Within DD-PBE0 on HSE06 geometries, a barium–copper defect pair (Ba(Hf)–Cu(i)) in monoclinic HfO2 (charge 0, spin 1/2, about C1 symmetry, nucleus: O with 1 Cu at 1.90 Å, 2 Hf at 2.02 to 2.13 Å and 1 Ba at 2.46 Å, 1.9 Å from the atom with the most spin) is found to have an isotropic ¹⁷O hyperfine coupling a of -39.7 MHz, an axial ¹⁷O hyperfine coupling b (A∥ = a + 2b) of -15.8 MHz, a quadrupole coupling eQVzz/h of ¹⁷O of -4.47 MHz and a net spin on the atom (in its Voronoi cell) of 0.088 electrons.